DFT (r2SCAN) predicts that Ag2MgSiO4 (C2/m) has a mean distance between the silver site and the 2 closest atoms of 2.107 Å.
DFT (r2SCAN) gives AGSe (P42/m) (on the lattice of AuGaSe2) (remark: doubtful: two programs disagree under PBEsol) a mean distance between the silver site and the 2 closest atoms of 2.487 Å.